Formula  Symmetry  Theory  Remark  Spin-summed Fermi surface area [Å⁻²]  Average Fermi velocity [×10⁵ m/s]  N(E_F) [states/(eV atom)]
HfOsGe  P-62m  LAK  not checked against measurements; the lattice has imaginary phonons at 295 K in one or more functionals  19.0  5.75  0.392